Computed values

Within PET-OMat-S (machine-learned potential), CaReF₆ (R3̄) (-1% biaxial strain in the (11-20) plane) is found to have a volume per atom of 18.3 Å3/atom.

Within r2SCAN+D3(BJ), Cu₂SiO₃ (Cmc2₁) (+1.6% biaxial strain in the (100) plane) is found to have a calculated bandgap of 1.44 eV.

Within DFT (PBEsol), Ba₄N₂FCl (R3̄m) (remark: without LO-TO splitting) is found to have a highest Γ-point phonon frequency of 420 cm⁻¹.

Al3PAs2 (Cmc21) was studied in DFT (PBEsol) (remark: without LO-TO splitting), where its highest Γ-point phonon frequency equals 420 cm⁻¹.

ordered Mg₀.₇₅Zn₀.₂₅O (R3̄m) (+1.6% uniaxial strain along [1-100], other dimensions held) was studied in HSE06 hybrid DFT, where its calculated bandgap equals 5.04 eV.

HfSnO₄ (Cmmm) (-0.75% biaxial strain in the (100) plane) was studied in BEEF-vdW, where its strain energy equals 2.443 meV atom⁻¹ and its average in-plane stress (tensile positive) equals -3.825 GPa.

Within DFT (PBEsol), Cd₂Zn₄SeS₅ (P1) is found to have a total (electronic + ionic) dielectric constant of 9.6.

Within BLYP, InTaO₄ (Cmmm) (+3% shear strain between [010] and [100]) is found to have a strain energy of 0.983 meV atom⁻¹ and a τ of 0.798 GPa.

Within DFT (PBEsol), LaAgZnIn (F4̄3m) is found to have a density of states within about 0.2 eV of the Fermi energy of 0.410 states/eV per atom, a Fermi velocity averaged over the Fermi surface of 7.548 10⁵ m/s, a Hill-averaged shear modulus GH of 27.34 GPa, an E_Hill of 72.82 GPa, a second-order elastic constant C11 of 105.2 GPa and a second-order elastic constant C12 of 55.80 GPa.

Within r2SCAN meta-GGA, rhombohedral LaGaO₃ (R3̄c) (+3.6% uniaxial strain along [1-100]) is found to have a lattice constant c of 13.27 Å, a ρ of 7.119 g/cm^3, an average nearest-neighbor distance of 2.064 Å, a shortest bond length from La to its first coordination sphere of 2.425 Å, a d_max from La to its first coordination shell of 2.447 Å and a strain averaged over the two transverse directions of -0.994 %. When unstrained LaGaO3 (high-temperature, LaAlO3 type, R-3c) is measured, a = 5.579, c = 13.54 Å (high-temperature phase, hexagonal axes). When unstrained LaGaO3 (perovskite, Pnma) is measured, the density is 7.208 g/cm³ (from unit-cell volume).

Within r2SCAN meta-GGA, Ti₃Zn₂Ga (P4/mmm) is found to have an a-axis length of 2.814 Å, a lattice constant c of 11.56 Å, a ρ of 6.242 g/cm^3 and an average nearest-neighbor distance of 2.766 Å.

Ta2W3Ru4 (P-3m1) (on the lattice of Ta2W3Mo4) was studied in r2SCAN meta-GGA, where its average nearest-neighbor distance equals 2.615 Å and its ⟨dNN⟩ (Ru site, 8-fold coordination) equals 2.787 Å.

Within SevenNet-0 (machine-learned potential), Ga2Al2P3Sb (P3m1) is found to have a formation energy per atom of -0.41 eV/atom.

ordered Na₀.₅K₀.₅CdAs (P4mm) was studied in r2SCAN meta-GGA, where its volume per atom equals 25.8 Å3/atom.

Within GW (G₀W₀@PBE), CaHN (Pnma) (on the lattice of SrHN) is found to have a calculated lowest direct band-gap energy E_dir of 2.937 eV.

Within r2SCAN+SOC, LaInSiSn (Pmmm) is found to have a formation energy per atom of -0.40 eV/atom.